Computed values

Compound	Symmetry	System	Functional	Remark	Result
InGaZnO4 with an amorphous structure	-	In atom (with a share of the trapped electrons; neighbours O at 2.19, 2.21, 2.27 and 2.40 Å; nearest metal Zn at 3.09 Å; 2.66 Å from the defect) at interstitial H (charge -1; as a hydroxyl; nearest metals Ga at 2.3 Å, Ga at 2.4 Å, Zn at 2.4 Å, In at 2.6 Å and Zn at 2.7 Å)	r2SCAN	such values missed their lab check, which had only other elements; a learned potential made the glass; it may ionize in a larger cell; metals trap two of the electrons, and in HSE06 such forms are almost never as stable as charge +1; includes a lasting rearrangement of the glass	quadrupole coupling C_Q of ¹¹⁵In 129 MHz; field-gradient asymmetry η 0.42
α-quartz SiO2	-	O vacancy adjacent to As at the Si position (V_O–As_Si), global-minimum configuration found for each charge state	DD-r2SCAN	the supercell may bias an open shell's anisotropy; not checked against measurements	slope of the formation energy with tensile biaxial strain in the (001) plane (charge 0) 12 meV/%; slope of the formation energy with tensile strain under uniaxial stress along [100] (charge 0, minimum over orientations) -1 meV/%; slope of the formation energy with tensile strain under uniaxial stress along [100] (charge 0, maximum over orientations) 15 meV/%
amorphous In-Ga-Zn oxide (In:Ga:Zn = 2:1:2)	-	In atom (bonded to 5 O at 2.09 to 2.24 Å), defect-free, quenched sample 3	r2SCAN with semicore states	such values missed their lab check, which had only other elements; a learned potential made the glass	quadrupole coupling C_Q of ¹¹⁵In -178 MHz
Cu	Fm-3m, no. 225	sheared along [-1-12] on (111), cell otherwise free to relax	r2SCAN	not checked against measurements; approximate; only a few wavevectors were tested	true stress at the first instability (an elastic one) 6.22 GPa; engineering shear strain at the first instability 12.4 %
gas-phase reaction ReCp(CO)2(CNMe) → ReCp(CO)2 + CNMe	-	CNMe: methyl isocyanide	a collision-limit estimate on ωB97M(2)//PBE0-D3(BJ)	not checked against measurements	log10 of an upper bound on the high-pressure rate constant in s⁻¹ (200 °C) -14.6; log10 of an upper bound on the high-pressure rate constant in s⁻¹ (300 °C) -8.9; log10 of an upper bound on the high-pressure rate constant in s⁻¹ (400 °C) -5.0
amorphous In-Ga-Zn oxide (In:Ga:Zn = 4:2:3)	-	Zn atom (bonded to 4 O at 1.91 to 2.10 Å), defect-free, quenched sample 3	LAK on r2SCAN geometries	such values missed their lab check; a learned potential made the glass	quadrupole coupling C_Q of ⁶⁷Zn -25.3 MHz
clean β2(2×4)-reconstructed GaAs(001)	-	reaction GaCl(g) → GaCl* (adsorption of a growth species), 2.55 nm² simulation cell	ωB97M-V//r2SCAN+rVV10	not checked against measurements	adsorption energy (negative if bound) -1.24 eV
gas-phase dissociative electron attachment e⁻ + BMeI2 → BMeI + I⁻	-	-	PBE0-D3(BJ)//ωB97X-D3(BJ)	not checked against measurements	thermochemical threshold energy at 0 K 0.53 eV
Re2SbO6	C2/c	r2SCAN structure, axes b < c < a	r2SCAN + spin-orbit coupling + Boltzmann transport with a constant mean free path	the same calculation in r2SCAN missed its lab check; so anisotropic that a polycrystal's value can lie far from the mean	ordinary weak-field Hall coefficient at 295 K (negative if electron-like) (averaged over directions) -5.01 ×10⁻¹⁰ m³/C
Si	-	Nb interstitial (Nb_i), charge +2, spin 3/2, about Td symmetry, nucleus: Si with 4 Si at 2.36 Å, 9.73 Å from the atom with the most spin, mean of 12 alike	HSE06	sensitive to the k-mesh	net spin on the atom (in its Voronoi cell) 0.002 electrons; net p spin on the atom (in its PAW sphere) 0.001 electrons
Mo (110), bare	-	reaction butanal → C4H7O* + H* (by C-H scission), in-plane cell area 1.12 nm², pressure of the gas 10 Pa	transition-state theory on rev-vdW-DF2//r2SCAN+rVV10	this method missed its lab check on sticking probabilities; assumes that the H is carried off	log10 of the net rate per site in s⁻¹, ignoring competing reactions (150 °C) 4.5; log10 of the net rate per site in s⁻¹, ignoring competing reactions (250 °C) 4.4; log10 of the net rate per site in s⁻¹, ignoring competing reactions (350 °C) 4.4; log10 of the net rate per site in s⁻¹, ignoring competing reactions (450 °C) 4.4
fluorinated wurtzite ZnO(10-10), with 11.9 F per nm²	-	surface Zn atom (bonded to 2 F and O, and to Cl of the adsorbate; 1.4 Å below the adsorbate-free surface's top heavy atom) beside reacted HfCl4 (split into Cl3Hf (on F, O and Zn) and Cl (on Zn)), adsorbed at an areal density of 0.75/nm²	PBEsol ΔSCF on r2SCAN+rVV10 geometries	its lab check passed, but had no case like this; the surface is metastable, as it has a lower form; other products may be lower	core-level Zn 2p3/2 binding-energy shift (relative to the substrate's own line) 1.11 eV